Computed values

Within r²SCAN, tetragonal NbNi9Ge2 in P4/mmm is found to have a colour CIELAB (L*) of 82, a colour CIELAB (a*) of 1, a colour CIELAB (b*) of 4 and a colour CIELAB (C*) of 4.
Within r²SCAN, tetragonal Ti4Cu3Au in P4mm is found to have a colour CIELAB (L*) of 83, a colour CIELAB (a*) of -5, a colour CIELAB (b*) of 11 and a colour CIELAB (C*) of 12.
tetragonal V7Si in I4/mmm was studied in r²SCAN, where its colour CIELAB (L*) equals 75, its colour CIELAB (a*) equals 0.00, its colour CIELAB (b*) equals -3 and its colour CIELAB (C*) equals 3.
Sc2FeAgC in P4/mmm was studied in r²SCAN, where its colour CIELAB (L*) equals 73, its colour CIELAB (a*) equals -3, its colour CIELAB (b*) equals 3 and its colour CIELAB (C*) equals 4.
NaCl-type NdS was studied in r²SCAN, where its colour CIELAB (L*) equals 91, its colour CIELAB (a*) equals -7, its colour CIELAB (b*) equals 40 and its colour CIELAB (C*) equals 40.
orthorhombic Ca2Ni2Rh in Immm was studied in r²SCAN, where its colour CIELAB (L*) equals 79, its colour CIELAB (a*) equals 0.00, its colour CIELAB (b*) equals 1 and its colour CIELAB (C*) equals 1.
tetragonal Ti2In5 in P4/mbm was studied in r²SCAN, where its colour CIELAB (L*) equals 78, its colour CIELAB (a*) equals 1, its colour CIELAB (b*) equals 2 and its colour CIELAB (C*) equals 2.
orthorhombic SrIn6Sn in Cmmm was studied in r²SCAN, where its colour CIELAB (L*) equals 93, its colour CIELAB (a*) equals 1, its colour CIELAB (b*) equals 0.00 and its colour CIELAB (C*) equals 1.
monoclinic Zr5TaC6 in C2/m was studied in r²SCAN, where its colour CIELAB (L*) equals 70, its colour CIELAB (a*) equals 2, its colour CIELAB (b*) equals 1 and its colour CIELAB (C*) equals 2.
monoclinic LaGaAl in C2/m was studied in r²SCAN, where its colour CIELAB (L*) equals 80, its colour CIELAB (a*) equals 0.00, its colour CIELAB (b*) equals 1 and its colour CIELAB (C*) equals 1.
YSc3P4 in Cmmm was studied in r²SCAN, where its colour CIELAB (L*) equals 69, its colour CIELAB (a*) equals 1, its colour CIELAB (b*) equals 1 and its colour CIELAB (C*) equals 2.
orthorhombic Ag5Au6Bi in Immm was studied in r²SCAN, where its colour CIELAB (L*) equals 88, its colour CIELAB (a*) equals -1, its colour CIELAB (b*) equals 11 and its colour CIELAB (C*) equals 11.
Within r²SCAN, Ni2CuAl2 in C2/c is found to have a colour CIELAB (L*) of 77, a colour CIELAB (a*) of 4, a colour CIELAB (b*) of 11 and a colour CIELAB (C*) of 12.
Within r²SCAN, tetragonal VAlGe in P4/nmm is found to have a colour CIELAB (L*) of 73, a colour CIELAB (a*) of 5, a colour CIELAB (b*) of -4 and a colour CIELAB (C*) of 6.
tetragonal Hf2ZrPt9 in P4/mmm was studied in r²SCAN, where its colour CIELAB (L*) equals 79, its colour CIELAB (a*) equals 6, its colour CIELAB (b*) equals -3 and its colour CIELAB (C*) equals 6.
tetragonal VMo4Cr in P4/mmm was studied in r²SCAN, where its colour CIELAB (L*) equals 83, its colour CIELAB (a*) equals -2, its colour CIELAB (b*) equals 4 and its colour CIELAB (C*) equals 5.
Within r²SCAN, HfIrPt in Cmcm is found to have a colour CIELAB (L*) of 75, a colour CIELAB (a*) of 2, a colour CIELAB (b*) of -2 and a colour CIELAB (C*) of 3.
Within r²SCAN, orthorhombic Nd2ReC2 in Pnma is found to have a colour CIELAB (L*) of 73, a colour CIELAB (a*) of -3, a colour CIELAB (b*) of 8 and a colour CIELAB (C*) of 9.
hexagonal YV6Ge6 in P6/mmm was studied in r²SCAN, where its colour CIELAB (L*) equals 73, its colour CIELAB (a*) equals 1, its colour CIELAB (b*) equals 2 and its colour CIELAB (C*) equals 2.
orthorhombic LaTh3As4 in Cmmm was studied in r2SCAN+rVV10, where its colour CIELAB (L*) equals 58, its colour CIELAB (a*) equals 0.00, its colour CIELAB (b*) equals -9 and its colour CIELAB (C*) equals 9.
Within r2SCAN+rVV10, CaIn4SnS8 in R3m is found to have a colour CIELAB (L*) of 55, a colour CIELAB (a*) of 1, a colour CIELAB (b*) of -7 and a colour CIELAB (C*) of 7.
Within r²SCAN, C1b MnPtSn is found to have a colour CIELAB (L*) of 63, a colour CIELAB (a*) of -6, a colour CIELAB (b*) of -11 and a colour CIELAB (C*) of 13.
Within r²SCAN, tetragonal BiScTaO6 in P42nm is found to have a colour CIELAB (L*) of 52, a colour CIELAB (a*) of 5, a colour CIELAB (b*) of 12 and a colour CIELAB (C*) of 13.
cubic CuCr5S8 in F-43m was studied in r²SCAN, where its colour CIELAB (L*) equals 63, its colour CIELAB (a*) equals 1, its colour CIELAB (b*) equals -2 and its colour CIELAB (C*) equals 3.
tetragonal BaPd2InSb in P4/nmm was studied in r²SCAN, where its colour CIELAB (L*) equals 76, its colour CIELAB (a*) equals 6, its colour CIELAB (b*) equals 20 and its colour CIELAB (C*) equals 21.
Within r²SCAN, tetragonal Sr2Pd3Ga4Ge in P-4m2 is found to have a colour CIELAB (L*) of 86, a colour CIELAB (a*) of -4, a colour CIELAB (b*) of 11 and a colour CIELAB (C*) of 12.
Within r²SCAN, cubic Ba2HoReO6 in Fm-3m is found to have a colour CIELAB (L*) of 37, a colour CIELAB (a*) of -4, a colour CIELAB (b*) of -12 and a colour CIELAB (C*) of 12.
Within r²SCAN, tetragonal SrAgAl3 in I4mm is found to have a colour CIELAB (L*) of 80, a colour CIELAB (a*) of 3, a colour CIELAB (b*) of 3 and a colour CIELAB (C*) of 5.
Within r²SCAN, Nb2W3Mo3 in Immm is found to have a colour CIELAB (L*) of 80, a colour CIELAB (a*) of 1, a colour CIELAB (b*) of 0.00 and a colour CIELAB (C*) of 1.
Within r²SCAN, Mg3Pd in Pmmn is found to have a colour CIELAB (L*) of 87, a colour CIELAB (a*) of -2, a colour CIELAB (b*) of 5 and a colour CIELAB (C*) of 5.
Within r2SCAN+rVV10, Sr3InO in P63/mmc is found to have a colour CIELAB (L*) of 76, a colour CIELAB (a*) of -6, a colour CIELAB (b*) of 18 and a colour CIELAB (C*) of 19.
Within r²SCAN, Mn2Ni3Si in P63/mmc is found to have a colour CIELAB (L*) of 79, a colour CIELAB (a*) of 5, a colour CIELAB (b*) of -2 and a colour CIELAB (C*) of 5.